| Crystal | System | Method | Remark | Result |
|---|---|---|---|---|
| interstitial F in amorphous In-Ga-Zn oxide (In:Ga:Zn = 4:2:3) | mean over sites | HSE06 (relaxed in HSE06) | a learned potential made the glass; not checked against measurements; a lower hop is often missed; one hop doesn't show how mobile it is | lowest F hopping barrier, q = -1 1.36 eV |
| interstitial hydrogen in amorphous indium silicon oxide (In:Si = 14:1) | avg. over sites | HSE06 | a learned potential made the glass; not checked against measurements | lowest single-hop oxygen-to-oxygen proton migration barrier, charge +1 0.63 eV |
| Cl interstitial in amorphous InGaZnO4 | avg. over sites | HSE06 (relaxed in HSE06) | a learned potential made the glass; not checked against measurements; a lower hop is often missed; one hop doesn't show how mobile it is | lowest Cl hopping barrier, q = -1 1.21 eV |
| interstitial O2 in a-InGaZnO with In:Ga:Zn = 1:2:1 | mean over near-void sites | HISS | a learned potential made the glass; not checked against measurements; it may sooner change its charge at most sites; a lower hop is often missed; one hop doesn't show how mobile it is; the sites that gave a value needn't be typical | lowest single-jump migration energy Em of O2 (charge 0) 2.28 eV |